B substituting for C (B_C) (site 1 of 2) in titanium vanadium carbide Ti5V2C3 (R-3m) (on 1 of 12 sublattice sites) was studied in PBEsol (remark: doubtful: the cells may differ in a second way, such as a distortion that only some of them made, so their differences needn't come from the stated change), where its energy of substitution equals 1.4 eV.

Zn substituting for Cu (Zn_Cu) in strontium yttrium copper selenide SrYCuSe3 (Cmcm) (on 1 of 6 sublattice sites) was studied in MACE-MPA-0 (machine-learned potential), where its energy of substitution equals 0.2 eV.

Within PBEsol, Sc substituting for Ta (Sc_Ta) in alpha-Ta2C (on 1 of 18 sublattice sites) is found to have an energy of substitution of 0.6 eV.

Ta substituting for Hf (Ta_Hf) in ZrHfCTe (P-3m1) (on 1 of 8 sublattice sites) was studied in PBEsol, where its energy of substitution equals 1.2 eV.

I substituting for Se (I_Se) (2-fold site) in a sheet of SbGaSe2Te (on 1 of 8 sublattice sites) was studied in PBEsol, where its energy of substitution equals -0.1 eV.

Within r2SCAN+SOC, In substituting for Sc (In_Sc) (6-fold site) in scandium chloride Sc7Cl12 (R-3) (on 1 of 14 sublattice sites) is found to have an energy of substitution of 2.2 eV.

I substituting for Se (I_Se) (site 1 of 2) in Hf5S6Se4 (C2/m) (on 1 of 12 sublattice sites) was studied in HSE06+D3(BJ) (remark: doubtful: it includes the strain energy of another functional's geometry), where its energy of substitution equals 0.5 eV.

Li substituting for Cu (Li_Cu) in intermetallic TaCo4Cu (F-43m) (on 1 of 4 sublattice sites) was studied in r²SCAN, where its energy of substitution equals 0.1 eV.

Within PBEsol, Ca substituting for Pt (Ca_Pt) in platinum sulfide PtS (P4_2/mmc) (on 1 of 16 sublattice sites) (remark: doubtful: it includes the strain energy of another functional's geometry) is found to have an energy of substitution of -2.6 eV.

Within HSE06, Ge substituting for In (Ge_In) (site 2 of 6) in In6NP3As2 (Pm) (on 1 of 12 sublattice sites) (remark: doubtful: it includes the strain energy of another functional's geometry) is found to have an energy of substitution of 0.5 eV.

Ta substituting for Zr (Ta_Zr) in intermetallic ZrHg (P4/mmm) (on 1 of 16 sublattice sites) was studied in r²SCAN, where its energy of substitution equals 1.2 eV.

Zr substituting for Y (Zr_Y) in magnesium yttrium rhodium phosphide MgY2Rh4P3 (C222) (on 1 of 6 sublattice sites) was studied in rev-vdW-DF2 (remark: doubtful: it includes the strain energy of another functional's geometry), where its energy of substitution equals 0.8 eV.

In substituting for Ga (In_Ga) (next to 2 N) in Ga3NAs2 (C222_1) (on 1 of 12 sublattice sites) was studied in PET-OMat-S (machine-learned potential), where its energy of substitution equals 0.4 eV.

Within r²SCAN, Ca substituting for Ag (Ca_Ag) (site 1 of 2) in Ag2Rb2GeS4 (C2/c) (on 1 of 8 sublattice sites) is found to have an energy of substitution of -1.9 eV.

Within PBEsol, Si substituting for O (Si_O) (next to 1 Mg and 2 Mo) in wolframite-type MoMgO4 (on 1 of 16 sublattice sites) (remark: doubtful: the cell isn't fully relaxed) is found to have an energy of substitution of 4.2 eV.

Within r²SCAN, Mo substituting for Ta (Mo_Ta) in tantalum iridium silicide TaIrSi (Pnma) (on 1 of 8 sublattice sites) is found to have an energy of substitution of 1.0 eV.

Within HSE06, Ga substituting for Cd (Ga_Cd) in Cs2Cd2AsBi (P4mm) (on 1 of 8 sublattice sites) (remark: doubtful: it includes the strain energy of another functional's geometry) is found to have an energy of substitution of 0.5 eV.

Sr substituting for Ba (Sr_Ba) (site 1 of 2) in barium tungsten oxide Ba3W2O9 (R-3m) (on 1 of 12 sublattice sites) was studied in PBEsol, where its energy of substitution equals 0.0 eV.

Sc substituting for Al (Sc_Al) (6-fold site) in intermetallic Pt2Al3 (P-3m1) (on 1 of 18 sublattice sites) was studied in optB88-vdW (remark: doubtful: it includes the strain energy of another functional's geometry), where its energy of substitution equals -0.1 eV.

Within PBEsol, C substituting for B (C_B) in tantalum iron boride Ta2FeB2 (P4/mbm) (on 1 of 12 sublattice sites) is found to have an energy of substitution of 1.1 eV.

Bi substituting for Ni (Bi_Ni) in L12 Ni3Pt (on 1 of 24 sublattice sites) was studied in PBEsol, where its energy of substitution equals 1.2 eV.

Within SCAN+rVV10, W substituting for Ti (W_Ti) in intermetallic Ti3Ir2Sn3 (P-62m) (on 1 of 9 sublattice sites) (remark: doubtful: it includes the strain energy of another functional's geometry) is found to have an energy of substitution of 2.4 eV.

Within vdW-DF3-opt1, Zr substituting for Nb (Zr_Nb) (next to 4 Nb and 8 Pt) in intermetallic Nb4RhPt3 (P4/mmm) (on 1 of 16 sublattice sites) (remark: doubtful: it includes the strain energy of another functional's geometry) is found to have an energy of substitution of -0.5 eV.

Within PBEsol, vanadium substituting for Mo in β-MoB2 (R-3m) (on 1 of 8 sublattice sites) is found to have an energy of substitution of -0.6 eV.

Ga substituting for As (Ga_As) (next to 6 Nb) in NbTaCAs (P-6m2) (on 1 of 8 sublattice sites) was studied in SevenNet-0 (machine-learned potential), where its energy of substitution equals 0.6 eV.

Li substituting for Zn (Li_Zn) (site 1 of 3) in intermetallic Ca2Zn4InGa3 (C222) (on 1 of 12 sublattice sites) was studied in HSE06, where its energy of substitution equals 0.2 eV.

Within PBEsol, B substituting for C (B_C) in MnCO3 (P2/c) (on 1 of 6 sublattice sites) (remark: not the ground state) is found to have an energy of substitution of -2.5 eV.

Within r²SCAN, Ga substituting for Au in LaAu2ZnAl2 (C2/m) (1 in 8) is found to have an energy of substitution of 0.5 eV.

Within WC, Ta substituting for Al in rhombohedral LaAlO3 (R-3c) (1 in 8) (remark: doubtful: it includes the strain energy of another functional's geometry) is found to have an energy of substitution of 4.3 eV.

Ga substituting for Sb (Ga_Sb) in strontium silver copper antimonide SrAgCu2Sb2 (P-3m1) (on 1 of 8 sublattice sites) was studied in r²SCAN, where its energy of substitution equals 0.6 eV.

B substituting for C (B_C) in RhBa3C3N3 (P6_3/m) (on 1 of 12 sublattice sites) was studied in HSE06 (remark: doubtful: it includes the strain energy of another functional's geometry), where its energy of substitution equals -0.4 eV.

Within HSE06, Zn substituting for In (Zn_In) in barium indium oxide Ba2In2O5 (C2/c) (on 1 of 8 sublattice sites) is found to have an energy of substitution of 1.8 eV.